Calculated properties

| Compound | Space group | System | Functional | Remark | Result |
|---|---|---|---|---|---|
| organosilicate glass (SiCOH) with 25% of its bridges as Si-CH2-Si (Si32C16O48H32 model) | - | one Kr atom, at one cell's bottleneck, in a ring of 11 Si, 3 C and 8 O atoms, centred 0.95 Å from the nearest atom of the undisturbed glass, closest contact Kr to H 2.43 Å | PBE0-D3(BJ) on r2SCAN+rVV10 geometries | not checked against measurements; the glass is a bond-switching model | barrier to permeation (highest point of the easiest path through the glass, relative to the free gas) 1.61 eV; barrier to diffusion (highest point of the easiest path through the glass, relative to the lowest site) 1.93 eV |
| diamond cubic elemental silicon | Fd-3m, cubic | Zn_Si-Cu_i, in its lowest form at each charge | DFT-r2SCAN | the spin is unsure | relaxation volume (charge +1, Fermi level at the valence band top) 7.3 Å³; relaxation volume (charge +1, Fermi level at the conduction band bottom) 4.5 Å³; slope of the formation energy with tensile biaxial strain in the (001) plane (charge +1, Fermi level at the valence band top) -56 meV/%; slope of the formation energy with tensile strain under uniaxial stress along [110] (charge +1, Fermi level at the valence band top, minimum over orientations) -61 meV/%; slope of the formation energy with tensile strain under uniaxial stress along [110] (charge +1, Fermi level at the valence band top, maximum over orientations) 8 meV/% |